Simulation summary

* Ca2ThF6(11-20) surface (P63/mmc, #194): r2SCAN+rVV10 surface energy σ 0.73 J m-2
* Ag2BiIClF3(101) surface (P-1, #2): DFT (r2SCAN) (remark: perhaps lowered by a distortion) surface energy σ 0.14 J m-2
* Rb2MgSnO4(100) surface (I-4, #82): DFT (r2SCAN) surface energy σ 0.71 J m-2
* Tl4Cu5Sc9S18 (P31m), (2-1-16) surface: r2SCAN+rVV10 (remark: may be polar) surface energy σ 0.66 J m-2
* PdHf7O16(010) surface (Cc, #9): DFT (r2SCAN) (remark: perhaps lowered by a distortion) surface energy σ 1.65 J m-2
* CaMgSnSiP4 (Pc), (210) surface: DFT (r2SCAN) surface energy σ 0.74 J m-2
* PdIn14Ge6S28(011) surface (P1, #1): DFT (r2SCAN) surface energy σ 0.25 J m-2
* Nb2WC3 (P-62m), (22-41) surface: DFT (r2SCAN) surface energy σ 2.60 J m-2
* SiSe(100) surface (C2/m, #12): r2SCAN+rVV10 surface energy σ 0.12 J m-2
* PdCd15Ge8Si8P32(101) surface (I-4, #82): DFT (r2SCAN) (remark: may be polar) surface energy σ 0.91 J m-2
* InGaAs2 (Pmc21), (010) surface: r2SCAN+rVV10 surface energy σ 0.65 J m-2
* MgHfN2(001) surface (I41/amd, #141): r2SCAN+rVV10 surface energy σ 1.63 J m-2